Simulation summary

[r²SCAN-D4//ωB97X-D3(BJ)] protolytic elimination of HBr from Ti(NH2)2Br2 + NH3 to form Ti(NH2)3Br in the gas phase (remark: the same calculation in ωB97M-V missed its lab check on activation energies; the saddle lies below the separated products): activation enthalpy at 298 K (from separated reactants, singlet path) = 41.8 kJ/mol
[PW6B95-D3(BJ)//ωB97X-D3(BJ)] the gas-phase oxidative addition Mo(EtCp)2 + SiH4 → MoH(EtCp)2(SiH3) (remark: the same calculation in ωB97M-V missed its lab check on activation energies; spin-contaminated): activation enthalpy at 298 K (from separated reactants, singlet path) = 25.7 kJ/mol